Calculated properties

formula, symmetry, case, functional, remark, electron affinity [eV]
CsZnI3 (001) surface, C2/m, slab thickness = 12.3 Å, HSEsol, -, 2.11
RbCaBrI2 (010) surface, P2_1/m, slab thickness = 6.9 Å, GAM, -, 2.69
BiInO3 (bismuth indate), R3c, "(11-20) facet, slab thickness = 11.7 Å", DFT-LDA, -, 4.11
BaCuBSe3, C2/m, "(100) surface, 15.4 Å film", r2SCAN meta-GGA, -, 3.03
BeZnSe2 (110) surface, Pmn2_1, slab thickness = 10.2 Å, HLE17, -, 4.56
IrSF, -, "Ir-site Ni (NiIr) in a sheet, 1/12 substitution", HSE12s, doubtful, 5.85
KAsSeO6 (11-20) surface, P312, slab thickness = 4.8 Å, r2SCAN meta-GGA, -, 3.68
Al5PSb4 (11-20) surface, R3m, slab thickness = 8.5 Å, DFT-LDA, -, 4.20